Crystal & System & Functional & Bader charge of the reacting W atom at the transition state [e] & Bader charge of the reacting Mo atom at the transition state [e] & Bader charge of the reacting Cl atom at the transition state [e] \\
\hline
clean W(110) surface & reaction MoCl5 → MoCl4* + Cl* at a full inhibitor layer of benzaldehyde (bound by benzaldehyde → C7H5O* + ½ H2; 2.0 per nm²), less one molecule per cell,, 1.48 nm² supercell & r2SCAN+rVV10 & 0.28 & 1.08 & -0.60 \\